Simulation summary

gas-phase protolysis NbH3Cp2 + CH3OH → NbH3(CH3O)Cp + CpH by ωB97X-D3(BJ) -> r_Nb–O (new bond in product 1) 1.86 Å, MBO of the newly formed Nb–O bond in product 1 0.98, Hirshfeld partial charge on the Nb atom of the first product 0.55 e, distance between the newly bonded H and C atoms in the second product 1.11 Å, BO_Mayer(H–C) of the new bond in product 2 0.92
gas-phase reaction Nb(OH)3F2 + H2O → Nb(OH)4F + HF by ωB97X-D3(BJ) -> r_Nb–O (new bond in product 1) 1.90 Å, MBO of the newly formed Nb–O bond in product 1 1.01, Hirshfeld partial charge on the Nb atom of the first product 1.04 e, distance between the newly bonded H and F atoms in the second product 0.93 Å, BO_Mayer(H–F) of the new bond in product 2 0.97
the gas-phase protolysis Nb(N(CH3)2)5 + CH3OH → Nb(N(CH3)2)4(CH3O) + HN(CH3)2 by ωB97X-D3(BJ) -> r_Nb–O (new bond in product 1) 1.97 Å, MBO of the newly formed Nb–O bond in product 1 0.94, Hirshfeld partial charge on the Nb atom of the first product 0.88 e, distance between the newly bonded H and N atoms in the second product 1.01 Å, BO_Mayer(H–N) of the new bond in product 2 0.98